DFT results

formula & symmetry & case & method & result \\
\hline
KAuIn2SeS3 & P3m1 & - & HSE06 hybrid DFT & calculated band gap 1.9 eV \\
Sc2HfN3 & No. 164 & dilute solid solution of oxygen & r2SCAN meta-GGA & heat of solution of O on N's site -6.61 eV; heat of solution of O on N's site at saturation -0.52 eV; change of volume by one atom of O on N's site -1.2 Å³ \\
AcP & No. 225 & - & r2SCAN+rVV10 & shear modulus 45 GPa; Young's modulus 112 GPa \\
CdBeSe2 & No. 9 & - & HSE06 with spin-orbit coupling where it matters, averaged at 300 K, over all directions & mean hole mass in HSE06 0.73 mₑ \\